Calculated properties

## substitutional As at the SiO2/Si(001) interface, Si site, graded interface model, 0.84×10¹⁴ cm⁻²
r²SCAN results
remark: a nearly equal site gives another shift; an idealized interface; this method failed its lab check
energy change on moving the impurity from bulk silicon to the interface: -0.13 eV